Y2VZnN [P4/mmm]; r2SCAN; imaginary part of the interband dielectric function at 0.5 eV 15; imaginary part of the interband dielectric function at 0.75 eV 23; imaginary part of the interband dielectric function at 1 eV 21; imaginary part of the interband dielectric function at 1.25 eV 21; imaginary part of the interband dielectric function at 1.5 eV 23; imaginary part of the interband dielectric function at 2 eV 20
Sr2Mg4Ag3Zn [P-4m2]; r2SCAN; imaginary part of the interband dielectric function at 3 eV 2.3; imaginary part of the interband dielectric function at 5 eV 2.4
Y2C2Se [C2/c]; r2SCAN; imaginary part of the interband dielectric function at 0.5 eV 60; imaginary part of the interband dielectric function at 0.75 eV 32; imaginary part of the interband dielectric function at 1 eV 16; imaginary part of the interband dielectric function at 1.25 eV 8.8; imaginary part of the interband dielectric function at 1.5 eV 7.9; imaginary part of the interband dielectric function at 2 eV 3.8
MgPtZn [Cmcm]; r2SCAN; imaginary part of the interband dielectric function at 0.5 eV 54; imaginary part of the interband dielectric function at 0.75 eV 21; imaginary part of the interband dielectric function at 1 eV 19; imaginary part of the interband dielectric function at 1.25 eV 24; imaginary part of the interband dielectric function at 1.5 eV 16; imaginary part of the interband dielectric function at 2 eV 9.3
FeCoAl2 [P4/mmm]; r2SCAN; imaginary part of the interband dielectric function at 3 eV 10; imaginary part of the interband dielectric function at 5 eV 8.5
CaLaB12 [Fm-3m]; r2SCAN; imaginary part of the interband dielectric function at 3 eV 7.4; imaginary part of the interband dielectric function at 5 eV 8.5
Ca3Cu2In4 [C2/m]; r2SCAN; imaginary part of the interband dielectric function at 3 eV 9.8; imaginary part of the interband dielectric function at 5 eV 4.7
Ba3CdTe2O9 [P-3m1]; r2SCAN; imaginary part of the interband dielectric function at 0.5 eV 11; imaginary part of the interband dielectric function at 0.75 eV 11; imaginary part of the interband dielectric function at 1 eV 12; imaginary part of the interband dielectric function at 1.25 eV 9.0; imaginary part of the interband dielectric function at 1.5 eV 3.3; imaginary part of the interband dielectric function at 2 eV 1.4
AgPdO3 [Cmmm]; r2SCAN; imaginary part of the interband dielectric function at 3 eV 9.7; imaginary part of the interband dielectric function at 5 eV 4.8
MnPdAl2 [P4/mmm]; r2SCAN; imaginary part of the interband dielectric function at 3 eV 13; imaginary part of the interband dielectric function at 5 eV 7.5
Sc2NbCu [P4/mmm]; r2SCAN; imaginary part of the interband dielectric function at 0.5 eV 73; imaginary part of the interband dielectric function at 0.75 eV 52; imaginary part of the interband dielectric function at 1 eV 43; imaginary part of the interband dielectric function at 1.25 eV 38; imaginary part of the interband dielectric function at 1.5 eV 24; imaginary part of the interband dielectric function at 2 eV 21
ScAu8Zn2 [C2/m]; r2SCAN; imaginary part of the interband dielectric function at 3 eV 11; imaginary part of the interband dielectric function at 5 eV 5.8